1. orthorhombic YAg₂Au₂In (Imm2): LDA near-Fermi-level density of states (DOS, window half-width ≈ 0.4 eV) 0.178 states/eV per atom
2. hexagonal ScAgGe (P6̄2m), Ge-site As (next to 3 Ag and 6 Sc), 1/9 substitution: revTPSS near-Fermi-level density of states (DOS, window half-width ≈ 0.4 eV) 0.273 states/eV per atom
3. hexagonal NbMoS₂Se₂ (P6̄m2), neutral Nb-on-Mo antisite, supercell of 24 atoms: LDA (VWN) (remark: doubtful) near-Fermi-level density of states (DOS, window half-width ≈ 0.4 eV) 0.526 states/eV per atom
4. CSi3 (R3m), Sb substituting for C, 1 in 7: PBE near-Fermi-level density of states (DOS, window half-width ≈ 0.4 eV) 0.192 states/eV per atom
5. covellite CuS (P63/mmc): r2SCAN near-Fermi-level density of states (DOS, window half-width ≈ 0.4 eV) 0.325 states/eV per atom
6. tetragonal FeCo₂Ni (P4/mmm), Fe-site Al, 25% Al substitution: PBE near-Fermi-level density of states (DOS, window half-width ≈ 0.4 eV) 0.956 states/eV per atom, spin polarization near the Fermi level -52.98 %, total spin moment m_s of the cell 21.8 μ_B, maximum local spin moment 2.713 μ_B
7. Mg4Ag5Cd (P4/mmm): AM05 near-Fermi-level density of states (DOS, window half-width ≈ 0.4 eV) 0.272 states/eV per atom
8. tetragonal ZrCuSiP (P4/nmm), neutral Si vacancy, supercell of 32 atoms: PBEsol near-Fermi-level density of states (DOS, window half-width ≈ 0.4 eV) 0.224 states/eV per atom
9. rock-salt ZrN (Fm-3m), Pb substituting for Zr, 1 in 16: r2SCAN (remark: doubtful: the k-mesh, or the interpolation on it, may be too coarse) near-Fermi-level density of states (DOS, window half-width ≈ 0.4 eV) 0.298 states/eV per atom
10. orthorhombic Ta₂Nb₂CN₂ (F222): LAK near-Fermi-level density of states (DOS, window half-width ≈ 0.4 eV) 0.402 states/eV per atom
11. NaTiO2 (R3m), Pb substituting for Ti, 1 in 7: PBEsol near-Fermi-level density of states (DOS, window half-width ≈ 0.4 eV) 0.435 states/eV per atom
12. orthorhombic Ba₃Al₂Si₂ (Immm), Si-site Ge, 25% Ge substitution: PBE near-Fermi-level density of states (DOS, window half-width ≈ 0.4 eV) 0.457 states/eV per atom
13. tetragonal HfZrN₂ (P4/mmm), neutral Hf vacancy, 32-atom supercell at -0.8% (001) epitaxial strain: PBEsol near-Fermi-level density of states (DOS, window half-width ≈ 0.4 eV) 0.292 states/eV per atom
14. hexagonal VSe (112̄0) surface (P6₃/mmc), 7.3-Å-thick slab: PBEsol (remark: not the ground state) near-Fermi-level density of states (DOS, window half-width ≈ 0.4 eV) 1.082 states/eV per atom, spin polarization near the Fermi level 42.01 %, maximum local spin moment 1.845 μ_B
15. orthorhombic AuSn₂In₂ (C222), In-site As (site 2 of 2), 8.33% As substitution: r2SCAN near-Fermi-level density of states (DOS, window half-width ≈ 0.4 eV) 0.389 states/eV per atom
16. orthorhombic Nb₂CN (Amm2): PBEsol near-Fermi-level density of states (DOS, window half-width ≈ 0.4 eV) 0.501 states/eV per atom
17. cubic Si (Pm3̄m): MS2 near-Fermi-level density of states (DOS, window half-width ≈ 0.4 eV) 0.462 states/eV per atom
18. cubic Li (Im3̄m), neutral Li vacancy, supercell of 54 atoms: PBEsol near-Fermi-level density of states (DOS, window half-width ≈ 0.4 eV) 0.486 states/eV per atom
19. trigonal CV₂ (P3̄m1), neutral interstitial O atom, supercell of 27 atoms: PBEsol near-Fermi-level density of states (DOS, window half-width ≈ 0.4 eV) 0.539 states/eV per atom
20. HfSn3Te2S6, sheet: optB88-vdW near-Fermi-level density of states (DOS, window half-width ≈ 0.4 eV) 0.164 states/eV per atom
21. rhombohedral Li₂AgIn₂ (R3m): PBE near-Fermi-level density of states (DOS, window half-width ≈ 0.4 eV) 0.231 states/eV per atom
22. δ-MoN (P6₃mc), N-site S (site 2 of 2), 4.17% S substitution: PBEsol near-Fermi-level density of states (DOS, window half-width ≈ 0.4 eV) 0.407 states/eV per atom
23. orthorhombic ZrSi₂ (Fddd), neutral interstitial N atom, supercell of 36 atoms: PBE near-Fermi-level density of states (DOS, window half-width ≈ 0.4 eV) 0.324 states/eV per atom
24. monoclinic Pd₃Ni₃Ge₂Si (Pm): PBEsol near-Fermi-level density of states (DOS, window half-width ≈ 0.4 eV) 0.274 states/eV per atom
25. rhombohedral Sb, neutral native Sb interstitial, supercell of 32 atoms: PBEsol near-Fermi-level density of states (DOS, window half-width ≈ 0.4 eV) 0.478 states/eV per atom
26. orthorhombic ZrTi₃Si₄ (Cmc2₁), neutral Zr vacancy, supercell of 32 atoms: PBE near-Fermi-level density of states (DOS, window half-width ≈ 0.4 eV) 0.496 states/eV per atom
27. Ta3Ti (Fm-3m), neutral Ti vacancy, 32-atom cell: r2SCAN near-Fermi-level density of states (DOS, window half-width ≈ 0.4 eV) 1.364 states/eV per atom
28. trigonal SnNbS₄ (P3m1), Nb-site Al, 1/4 substitution: rev-vdW-DF2 near-Fermi-level density of states (DOS, window half-width ≈ 0.4 eV) 0.236 states/eV per atom
29. orthorhombic SrRuO₃ (Cmcm), neutral O vacancy (5-fold site), supercell of 30 atoms: LDA near-Fermi-level density of states (DOS, window half-width ≈ 0.4 eV) 0.599 states/eV per atom
30. rhombohedral GeBiTe₂ (R3̄m), neutral Te-on-Ge antisite, supercell of 28 atoms: PBEsol (remark: doubtful) near-Fermi-level density of states (DOS, window half-width ≈ 0.4 eV) 0.504 states/eV per atom
31. Si3GeSn2 (P3m1), neutral Si-on-Ge antisite, 24-atom cell: LDA near-Fermi-level density of states (DOS, window half-width ≈ 0.4 eV) 0.101 states/eV per atom
32. monoclinic Au₅CuSn₆ (C2/m), Au-site Cd (site 1 of 3), 1/15 substitution: r²SCAN+SOC near-Fermi-level density of states (DOS, window half-width ≈ 0.4 eV) 0.365 states/eV per atom